crystal	space group	case	theory	theoretical E_g^dir [eV]
rhombohedral ordered Ba0.5Sr0.5Te(11-20) surface	R3m, #160	7.0 Å film	HSE06 hybrid DFT	2.417
cubic CsBaIrH6 (cesium barium iridium hydride)	F-43m, #216	(110) face, 8.8 Å film	HSE06 hybrid DFT	3.492